{"compound": "PbIn4AgNa", "space_group": "P4/nmm, No. 129", "method": "r2SCAN+rVV10", "net magnetic moment [μB/atom]": 0.00}
{"compound": "PdCaN", "space_group": "P4_2/mmc, No. 131", "method": "linear response in PBEsol", "electron-phonon coupling λ": 0.13}